- Si(111)–Gd3Si5 interface, with Bi segregated at the interface: r²SCAN with HSE06 band edges (remark: this method failed its lab check; 4f levels left out) electron injection barrier 0.05 eV, hole injection barrier 1.07 eV
- R-3 MgPSe3(0001) contacted by Fm-3m VH2(111): r²SCAN+rVV10 with HSE06 band edges (remark: this method failed a lab check: a barrier's change between two metals on one substrate) electron injection barrier 1.18 eV, hole injection barrier 1.82 eV
- V5Si3 on InGaAs2(001): r²SCAN with HSE06 band edges (remark: this method failed its lab check) electron injection barrier -0.04 eV, hole injection barrier 0.56 eV
- P4_2/nmc HfO2(100) contacted by P6_3/mcm Y5Si3(10-10): r²SCAN+rVV10 with HSE06 band edges (remark: this method failed a lab check: a barrier's change between two metals on one substrate) electron injection barrier 1.16 eV, hole injection barrier 5.15 eV
- Fm-3m Mg2Ge(111) contacted by Fm-3m Co(111): r²SCAN+rVV10 with HSE06 band edges (remark: this method failed a lab check: a barrier's change between two metals on one substrate) electron injection barrier -0.01 eV, hole injection barrier 0.43 eV
- P-3m1 HfS2(0001) contacted by P6_3/mmc C(0001): r²SCAN+rVV10 with HSE06 band edges (remark: this method failed a lab check: a barrier's change between two metals on one substrate) electron injection barrier 0.27 eV, hole injection barrier 1.58 eV
- Ge(001)–TaIr3 interface: r²SCAN with HSE06 band edges (remark: this method failed its lab check) electron injection barrier 0.52 eV, hole injection barrier 0.14 eV
- Pm-3m LaMg(100) on I-42d AgInTe2(001): r²SCAN+rVV10 with HSE06 band edges (remark: this method failed a lab check: a barrier's change between two metals on one substrate) electron injection barrier 0.06 eV, hole injection barrier 0.74 eV
- F-43m InSb(100) contacted by Fm-3m YSe(100): r²SCAN+rVV10 with HSE06 band edges (remark: this method failed a lab check: a barrier's change between two metals on one substrate) electron injection barrier -0.10 eV, hole injection barrier 0.19 eV
- amorphous In2Si2O7 on GaN: r²SCAN with hybrid band edges (remark: a learned potential made the glass; this method failed a lab check: barrier for electrons) conduction band offset (In2Si2O7 relative to GaN) 0.395 eV
- Fm-3m ThN(100) on Ibam SiSe2(010): r²SCAN+rVV10 with HSE06 band edges (remark: this method failed a lab check: a barrier's change between two metals on one substrate) electron injection barrier 0.37 eV, hole injection barrier 2.29 eV
- Sn(100) on a Li3PO4(110) substrate: r²SCAN+rVV10 with HSE06 band edges electron injection barrier 4.75 eV
- AlGaSb2(110)–HfRu interface: r²SCAN with HSE06 band edges (remark: this method failed its lab check) electron injection barrier 0.14 eV, hole injection barrier 0.70 eV
- CdS(000-1)–Ba interface: r²SCAN with HSE06 band edges (remark: this method failed a lab check: a barrier's change between two contacts on one III–V crystal; this method failed a lab check: a barrier's change between two nitrides or other such compounds on Si or Ge) electron injection barrier -0.24 eV, hole injection barrier 2.41 eV
- a-ScTaO4 deposited on Si: r²SCAN with hybrid band edges (remark: a learned potential made the glass; this method failed its lab check) conduction band offset (ScTaO4 relative to Si) 0.78 eV, valence band offset (barrier for holes) 3.846 eV
- F-43m ZnSe(110) contacted by P-3m1 PtSe2(0001): r²SCAN+rVV10 with HSE06 band edges (remark: this method failed a lab check: a barrier's change between two metals on one substrate) electron injection barrier 1.02 eV, hole injection barrier 1.32 eV
- F-43m GaSb(110) contacted by Pm-3m FeRh(110): r²SCAN+rVV10 with HSE06 band edges (remark: this method failed a lab check: a barrier's change between two metals on one substrate) electron injection barrier 0.36 eV, hole injection barrier 0.25 eV
- Pd3Pb on β-Ga2O3(100): r²SCAN with HSE06 band edges (remark: this method failed its lab check) electron injection barrier 0.51 eV, hole injection barrier 3.67 eV
- c-BN(001)–ErSi interface: r²SCAN with HSE06 band edges (remark: this method failed its lab check; 4f levels left out) electron injection barrier 3.47 eV, hole injection barrier 2.31 eV
- I4_1/a BaWO4(001) contacted by Fm-3m Ni(100): r²SCAN+rVV10 with HSE06 band edges (remark: this method failed a lab check: a barrier's change between two metals on one substrate) electron injection barrier 1.70 eV, hole injection barrier 4.51 eV
- a-Al2O3 deposited on GaP: r²SCAN with hybrid band edges (remark: a learned potential made the glass; this method failed its lab check) conduction band offset (Al2O3 relative to GaP) 1.898 eV, valence band offset (barrier for holes) 3.115 eV
- P-4m2 AlGaAs2(100) [zincblende (110)] contacted by R-3m MoB2(10-14): r²SCAN+rVV10 with HSE06 band edges (remark: this method failed a lab check: a barrier's change between two metals on one substrate) electron injection barrier 0.87 eV, hole injection barrier 0.88 eV
- Mo2C on InAs(001): r²SCAN with HSE06 band edges (remark: this method failed a lab check: a barrier's change between two contacts on one III–V crystal; this method failed a lab check: a barrier's change between two nitrides or other such compounds on Si or Ge) electron injection barrier -0.28 eV, hole injection barrier 0.53 eV
- Rh3Te2 on 4H-SiC(0001): r²SCAN with HSE06 band edges (remark: this method failed its lab check) electron injection barrier 1.55 eV, hole injection barrier 1.59 eV
- Sr(111) on C(111) (diamond structure): r²SCAN+rVV10 with HSE06 band edges electron injection barrier 3.63 eV
- Im-3m W(110) on Cmce BaB2Se6(001): r²SCAN+rVV10 with HSE06 band edges (remark: this method failed a lab check: a barrier's change between two metals on one substrate) electron injection barrier 1.61 eV, hole injection barrier 0.98 eV
- a-Ta0.6Y0.4O2.1 deposited on GaN: r²SCAN with hybrid band edges (remark: a learned potential made the glass; this method failed a lab check: barrier for electrons) conduction band offset (Ta0.6Y0.4O2.1 relative to GaN) 1.414 eV
- a-Ta0.6Al0.4O2.1 deposited on InGaAs2: r²SCAN with hybrid band edges (remark: a learned potential made the glass; this method failed its lab check) conduction band offset (Ta0.6Al0.4O2.1 relative to InGaAs2) 2.43 eV, valence band offset (barrier for holes) 3.416 eV
- AlGaN2(0001)–Pd3Pb interface: r²SCAN with HSE06 band edges (remark: this method failed its lab check) electron injection barrier 1.75 eV, hole injection barrier 2.43 eV
- Ca2N on AlGaAs2(110): r²SCAN with HSE06 band edges (remark: this method failed its lab check) electron injection barrier 0.72 eV, hole injection barrier 1.02 eV
- AlGaN2(000-1)–MoRh3 interface: r²SCAN with HSE06 band edges (remark: this method failed its lab check) electron injection barrier 1.69 eV, hole injection barrier 2.49 eV
- I4/mmm VNi3(001) on P213 RuSi(100): r²SCAN+rVV10 with HSE06 band edges (remark: this method failed a lab check: a barrier's change between two metals on one substrate) electron injection barrier 0.43 eV, hole injection barrier 0.26 eV